{"formula": "SrRhOsO6", "sg": "P312", "xc": "DFT-r2SCAN", "formation energy [eV/atom]": -1.6}